Calculations on the bond scission of adsorbed C₂H₂ that gives CHC* and H* on molybdenum (111) with RPBE//rev-vdW-DF2 yield an activation barrier from the adsorbed reactant of 0.52 eV and an energy of the transition state relative to the gas-phase reactant of -2.07 eV.

Calculations on the reaction Al(hfac)(CH3)* → Al(hfac)* + CH3* on Ru(0001) (hfac: hexafluoroacetylacetonate) with RPBE//rev-vdW-DF2 yield an activation barrier from the adsorbed reactant of 1.15 eV.